Calculated properties

Zn on Hf's site near the interface of amorphous HfO2 on amorphous InGa3Zn2O8 (2.5 Å into the amorphous HfO2 from interface 2, at a site bonded to 6 O) was studied in hybrid DFT (HSE06) (remark: one site in one model; includes a wider rearrangement of the stack; involves a charge at which the stack's own anions bond to each other; not converged with the cell's size; this method missed its lab check), where its transition level above valence band of amorphous InGa3Zn2O8 (+2/0) equals 1.26 eV, its transition level below conduction band of amorphous InGa3Zn2O8 (+2/0) equals 1.60 eV, its transition level above valence band of amorphous HfO2 (+2/0) equals 1.18 eV, its transition level below conduction band of amorphous HfO2 (+2/0) equals 4.37 eV, its transition level above valence band of amorphous InGa3Zn2O8 (0/-2) equals 1.76 eV and its transition level below conduction band of amorphous InGa3Zn2O8 (0/-2) equals 1.10 eV.

Within TASK, an O vacancy with 2 of its neighboring O swapped for 2 N, near the a-Al2O3/a-InGa3Zn2O8 interface (0.7 Å into the a-Al2O3 from interface 1) (remark: one site in one model; one charge is only metastable; the glass itself may hold the carrier; the defect moves or rebonds away from this site; includes a wider rearrangement of the stack; an unsure charge correction; a broken-symmetry spin state; the same calculation in HSE06 missed its lab check) is found to have a transition level above valence band of amorphous InGa3Zn2O8 (+5/+4) of -0.51 eV.